Simulation summary

Q: What does DFT (r2SCAN) give for B5CoTa3 (space group No. 38)?
A: The volume is 10 Å³ per atom.

Task: estimate the DFT (r2SCAN) result for NiSi2 on BeTe(001).
Answer: interface energy 0.353 J/m²